Simulation summary

Ti3MoZn2 (space group No. 65) | AM05 | formation energy: -0.2 eV/atom
BaPd2SnSb (space group No. 11) | HSE (remark: doubtful: it includes the strain energy of another functional's geometry) | formation energy: -0.9 eV/atom
BeCdSe2 (space group No. 33) | LDA (remark: doubtful: it includes the strain energy of another functional's geometry) | formation energy: -0.6 eV/atom
Pt2ZnSi2 (space group C2/m) | LDA | formation energy: -0.5 eV/atom